orthorhombic intermetallic AgCuAl in #44 / MACE-MPA-0 (machine-learned potential) / enthalpy of formation: -0.10 eV/atom
L10 ZnPd in P4/mmm / LDA / DOS near EF (about ±0.2 eV): 0.199 states/eV per atom / Fermi velocity averaged over the Fermi surface: 11.53 10⁵ m/s
orthorhombic tungsten titanium oxide (WTiO4) in #65, under +1.5% shear between [010] and [100] / r²SCAN+D3(BJ)-ATM / calculated E_gap: 0.00 eV
monoclinic cobalt nickel platinum silicide (Co2Ni2PtSi3) in #6 / RPBE / DOS near EF (about ±0.2 eV): 0.696 states/eV per atom / spin polarization P close to the Fermi level: -22.03 % / maximum site-projected spin moment: 0.990 μB
In4NPAs2 in Pm / GFN1-xTB (tight binding) (remark: without LO-TO splitting) / top zone-centre optical mode: 397 1/cm
orthorhombic intermetallic Mn2PtPd3Ni6 in #25 / GGA-PBE / magnetic moment: 1.04 μB/atom
wurtzite AlN in P63mc / r²SCAN+D4 / harmonic mean of the directional hole effective masses: 0.683 m_e
hexagonal gallium selenide (GaSe) in #194, +3% biaxial strain in (11-20), no Poisson relaxation / LDA / DOS near EF (about ±0.2 eV): 0.291 states/eV per atom / elastic strain energy: 18.62 meV atom⁻¹ / mean in-plane stress σ∥ (positive = tensile): 4.965 GPa